Simulation summary

Compound, System, Theory, Remark, Broken backbonds per supercell
"HBr-covered Si(100), 0.8 molecules/nm² adsorbed on the clean p(2×2) buckled-dimer reconstruction", 1.18 nm² surface cell, r²SCAN+rVV10, -, 0.0
"InP(110) surface carrying 8.2 adsorbed hydrogen atoms per nm², with no adsorbates beforehand", 1.47 nm² surface cell, r²SCAN+rVV10, -, 0.0
"initially bare rutile TiO2(110), after adsorbing 7.8 HBr per nm²", 1.15 nm² cell, r²SCAN+rVV10, sensitive to the slab's thickness, 0.0
"OH-covered m-HfO2(-111) with 2.3 nm⁻² on-top and 2.3 nm⁻² bridge-bonded OH, after one-for-one F-for-OH exchange of 0.8 OH nm⁻²", 1.31 nm² surface cell, r²SCAN+rVV10, -, 0.0
"a rearranged form of amorphous InGaZnO4 with OH, after adsorbing 0.9 HCl per nm²", 1.16 nm² cell, r²SCAN+rVV10, "a rebuilt layer, which a real surface needn't reach; one patch of a glass that a learned potential made", 3
"2×1-reconstructed Si0.5Ge0.5(100) surface, one H per dimer atom, after 0.8 H per square nanometre are replaced by Br", 1.23 nm² surface cell, r²SCAN+rVV10, one random arrangement of the alloy, 0.0
"HCl/m-ZrO2(-111) at a coverage of 1.5 HCl per nm², starting from the clean surface", 1.33 nm² surface cell, r²SCAN+rVV10, -, 0.0
"NiAl(110) surface carrying 17.3 adsorbed fluorine atoms per nm², with no adsorbates beforehand", 0.92 nm² surface cell, r²SCAN+rVV10, "a rebuilt layer, which a real surface needn't reach", 38
"Br-covered Ge(100) at 3.1 Br atoms/nm², starting from the clean p(2×2) buckled-dimer surface", 1.28 nm² surface cell, r²SCAN+rVV10, -, 0.0
"RuAl(110) surface carrying 1.0 adsorbed fluorine atoms per nm², with no adsorbates beforehand", 1.00 nm² surface cell, r²SCAN+rVV10, r2SCAN+rVV10's magnetism here may be an artefact, 0.0
"rearranged form of bare C54-TiSi2(001), after adsorbing 5.1 Cl per nm²", 1.57 nm² surface cell, r²SCAN+rVV10, "a rebuilt layer, which a real surface needn't reach", 15
"initially bare Mo(110), after adsorbing 28.6 H per nm²", 0.84 nm² cell, r²SCAN+rVV10, "a rebuilt layer, which a real surface needn't reach", 4
initially bare MgO(100) surface at HF coverage of 17.0 nm⁻², 1.41 nm² surface cell, r²SCAN+rVV10, "a rebuilt layer, which a real surface needn't reach", 53
"aluminum (110) surface, bare before adsorption, with 13.3 × 10¹⁴ I atoms/cm² adsorbed", 0.90 nm² surface cell, r²SCAN+rVV10, "a rebuilt layer, which a real surface needn't reach", 34
one-layer-thick MoS2 with 8.6 × 10¹⁴ S atoms/cm² each replaced by 2 O, 1.40 nm² surface cell, r²SCAN+rVV10, "a rebuilt layer, which a real surface needn't reach", 6
"AlN(10-10), with one NH2 on each top Al and one H on each top N, after adsorbing 8.6 HF per nm²", 0.93 nm² surface cell, r²SCAN+rVV10, "a rebuilt layer, which a real surface needn't reach", 6